Simulation summary

hydroxylated monoclinic ZrO2(-111), with 4.5 bridging OH per nm², reaction O-H* + Ru(PhEt)(Et-chd) → O-Ru(PhEt)(Et-chd·H)* (Ru(PhEt)(Et-chd) = (1-ethyl-1,4-cyclohexadiene)(ethylbenzene)ruthenium), 1.33 nm² cell by r2SCAN+rVV10 (remark: this method missed its lab check on barriers; a lower path may exist) => activation barrier (from the adsorbed state) 1.33 eV, transition-state energy (relative to the separated reactants) 0.20 eV
Si(100)-2×1 covered by OH and H (one each per dimer), same-side OH arrangement along the dimer row, reaction O-H* + O-Hf(NEtMe)3* → (O)2Hf(NEtMe)2* + HNEtMe (later ligand exchange; following O-H* + Hf(NEtMe)4 → O-Hf(NEtMe)3* + HNEtMe; the grafted Hf is bonded to one O of the surface), 1.18 nm² surface cell by ωB97M-V//r2SCAN+rVV10 (remark: r2SCAN+rVV10 missed its lab check on barriers; may be largely strain) => activation barrier 0.20 eV, reverse barrier (from the adsorbed products) 1.24 eV, overall barrier (largest rise from any state to a later one, desorption included) 1.03 eV